According to DFT (r2SCAN), a substitutional gallium atom paired with a hydrogen interstitial defect in alpha-Ge (at the measured lattice, charge 0, Cs but nearly C3v symmetry) has a H–Ge bond length at the defect (64-site supercell, single k-point) of 1.579 Å and a net integrated spin magnetization of 0 Bohr magnetons.